Simulation summary

| Formula | Case | Theory | Ionization potential (IP) [eV] |
|---|---|---|---|
| ZrO2 | (100)-oriented film, about 8 Å thick | HSE06@PBE | 8.54 |